Computed values

| crystal | space group | theory | cell volume per atom [Å³ per atom] |
|---|---|---|---|
| Ra3Sr2CaSe3Te3 | #8 | r²SCAN | 37.9 |